Formula  Case  Theory  Remark  Infrared intensity (per cell, field normal to the surface) [km/mol]
α-cristobalite SiO2(101) with 4.9 single silanols per nm²  band of the rock of CH3 bonded to C (mixed with the twist of CH2 bonded to C and Mo; the higher in wavenumber of 2 such; one mode per cell) at the reacting site after the step O-MoCl4* + AlEt3 → O-MoEtCl3* + AlEt2Cl (earlier: MoCl5 binds at O-H and loses Cl as HCl), 1.6 nm² cell  r²SCAN+rVV10  not checked against measurements; the product may have lower forms  0.0
a-InGaZnO4 surface at a coverage of 6.9 OH/nm²  band of the bend of OH bonded to Ga and In (the 2nd highest in wavenumber of 3 such; one mode per cell) at the reacting site after the step O-H* + O-SiH2(NEt2)* → (O)2SiH2* + HNEt2 (earlier: SiH2(NEt2)2 binds at O-H and loses NEt2 as HNEt2), slab model with a cell area of 1.2 nm²  rev-vdW-DF2  not checked against measurements; one small patch, and a learned potential made the glass; the product may have lower forms  0.0